At the DD-PBE0 on HSE06 geometries level, Mg_B-V_N in hexagonal BN (at the measured lattice, charge -1, spin 1/2, about Cs symmetry, nucleus: N with 3 B at 1.46 to 1.55 Å, 1.55 Å from the atom with the most spin, mean of 2 alike) shows a ¹⁴N Fermi contact hyperfine constant of -1.60 MHz, a ¹⁴N anisotropic hyperfine constant b (A∥ = a + 2b) of 1.20 MHz, a C_Q(¹⁴N) of 1.16 MHz and a N↑ − N↓ in the atom's Voronoi cell of 0.019 electrons.